We ran RPBE//rev-vdW-DF2 on the dissociation of Ru(acac)3* into Ru(acac)2* and acac* on Ru(10-15) with 5.9 preadsorbed O atoms per nm² (1.69 nm² cell, acac: acetylacetonate) (remark: the layer rearranges into a higher form than its reference, and a lower one may exist; the search may have missed a lower arrangement of the layer; the reactant is unbound in this method, so this means little) and found that its energy barrier for the surface reaction from the adsorbed initial state is 0.50 eV.
We ran r²SCAN+rVV10//rev-vdW-DF2 on MoP(PF3)3* → MoP(PF3)2* + PF3* on the Mo/N-terminated β-Mo2N(001) surface (remark: the same calculation in rev-vdW-DF2 missed its lab check; the program warned about an electronic state; only an estimate, as no saddle converged; the top lies below the separated reactants or products) and found that its energy barrier for the surface reaction from the adsorbed initial state is 0.12 eV.
When the elementary step SiH4* → SiH3* + H* on the Ni/Si-terminated NiSi(111) surface precovered by 1.9 Me-amd nm⁻² (1.54 nm² cell, Me-amd: N,N'-dimethylacetamidinate) is calculated with r²SCAN+rVV10//rev-vdW-DF2 (remark: the same calculation in rev-vdW-DF2 missed its lab check on clean surfaces' barriers; an adsorbed state may be short-lived; the search may have missed a lower arrangement of the layer), the energy barrier for the surface reaction from the adsorbed initial state is 0.15 eV.
When the reaction CH3OH* → CH3O* + H* on Ir(211) precovered with 1.6 hfac per nm² (1.82 nm² cell, hfac: hexafluoroacetylacetonate) is calculated with optB88-vdW//rev-vdW-DF2 (remark: the same calculation in rev-vdW-DF2 missed its lab check on clean surfaces' barriers), the energy barrier for the surface reaction from the adsorbed initial state is 0.90 eV and the E_a of the reverse step, with the products adsorbed apart as the reference is 1.16 eV.
We ran optB88-vdW//rev-vdW-DF2 on the elementary step SiH3CH3* → CH3* + SiH3* on the Si-terminated tetragonal WSi2(112) slab bearing 12.9 O per nm² (A = 1.24 nm²) (remark: the same calculation in rev-vdW-DF2 missed its lab check on clean surfaces' barriers; the surface itself rearranges; the layer rearranges into a higher form than its reference, and a lower one may exist; may include a further rebuilding of the surface) and found that its energy barrier for the surface reaction from the adsorbed initial state is 3.50 eV, its E_a of the reverse step, with the products adsorbed apart as the reference is 3.60 eV and its transition-state energy referenced to the vapor-phase reactant is 2.81 eV.
We ran rev-vdW-DF2 on CH2C(CH2)NCHCHN* dissociation to CH2C(CH2)N* + CHCHN* on NiAl(100)-Al (remark: this method missed its lab check) and found that its energy barrier for the surface reaction from the adsorbed initial state is 1.24 eV.
When the reaction MoCp2* → Mo(Cp)* + (Cp)* on Mo/Si-terminated tetragonal MoSi2(110) is calculated with optB88-vdW//rev-vdW-DF2 (remark: the same calculation in rev-vdW-DF2 missed its lab check), the energy barrier for the surface reaction from the adsorbed initial state is 0.62 eV.
When CH2CNH* dissociation to CH2CN* + H* on the HfN(100) surface exposing both Hf and N is calculated with optB88-vdW//rev-vdW-DF2 (remark: the same calculation in rev-vdW-DF2 missed its lab check), the energy barrier for the surface reaction from the adsorbed initial state is 1.14 eV and the transition-state energy referenced to the vapor-phase reactant is -1.57 eV.
We ran RPBE//rev-vdW-DF2 on splitting of CH3OH* into CH3* and OH* on the (321) face of molybdenum with preadsorbed chlorine at 7.2 × 10¹⁴ cm⁻² (A = 1.11 nm²) and found that its energy barrier for the surface reaction from the adsorbed initial state is 0.92 eV, its E_a of the reverse step, with the products adsorbed apart as the reference is 2.19 eV and its difference in gas-referenced transition-state energy between the covered and clean surfaces (covered − clean) is 0.51 eV.
We ran optB88-vdW//rev-vdW-DF2 on the reaction BH3* → BH2* + H* on Rh(111) precovered with 1.9 acac per nm² (1.57 nm² cell, acac: acetylacetonate) (remark: the same calculation in rev-vdW-DF2 missed its lab check on clean surfaces' barriers) and found that its energy barrier for the surface reaction from the adsorbed initial state is 0.10 eV and its E_a of the reverse step, with the products adsorbed apart as the reference is 0.16 eV.
We ran r²SCAN+rVV10//rev-vdW-DF2 on the dissociation of TaI2* into TaI* and I* on the Al-terminated Al3Ta(110) surface precovered with 17.2 Al atoms/nm² (A = 1.4 nm²) (remark: the same calculation in rev-vdW-DF2 missed its lab check on clean surfaces' barriers; the surface itself rearranges; an adsorbed state may be short-lived; the top lies below the separated reactants or products) and found that its energy barrier for the surface reaction from the adsorbed initial state is 0.19 eV.
When Cp–SiCl3 bond breaking, cyclo[CH(SiCl3)CHCHCHCH]* → (Cp)* + SiCl3*, on Si/Ti-terminated C54 TiSi2 (131) (lattice parameters a < b < c) is calculated with RPBE//rev-vdW-DF2, the energy barrier for the surface reaction from the adsorbed initial state is 0.31 eV and the transition-state energy referenced to the vapor-phase reactant is 0.12 eV.
We ran rev-vdW-DF2 on the reaction SiCl2CH3* → CH3* + SiCl2* on Si-terminated HfSi(210) (axes b < c < a) (remark: this method missed its lab check) and found that its energy barrier for the surface reaction from the adsorbed initial state is 1.35 eV.
We ran rev-vdW-DF2 on Si2Cl6* dissociation to SiCl2SiCl3* and Cl* on the Co/Si-terminated CoSi(100) surface with 13.7 preadsorbed Si atoms per nm² (A = 1.17 nm²) (remark: this method missed its lab check on clean surfaces' barriers) and found that its energy barrier for the surface reaction from the adsorbed initial state is 0.38 eV and its transition-state energy referenced to the vapor-phase reactant is -0.23 eV.
We ran r²SCAN+rVV10//rev-vdW-DF2 on the reaction iPr-amd* → CH3CH(CH3)NCCH3* + CH3CH(CH3)N* on Al/Cu-terminated η2-CuAl(001) (axes b < c < a) (iPr-amd: N,N'-diisopropylacetamidinate) (remark: the same calculation in rev-vdW-DF2 missed its lab check) and found that its energy barrier for the surface reaction from the adsorbed initial state is 1.31 eV.
We ran r²SCAN+rVV10//rev-vdW-DF2 on on-surface decomposition of Al(CH3CH(CH2)CH3)2Br* to Al(CH3CH(CH2)CH3)2* and Br* on D0₂₃ ZrAl3(110) with Al termination (remark: the same calculation in rev-vdW-DF2 missed its lab check; a lower path, on which other bonds change too, may exist) and found that its energy barrier for the surface reaction from the adsorbed initial state is 0.21 eV and its transition-state energy referenced to the vapor-phase reactant is -1.63 eV.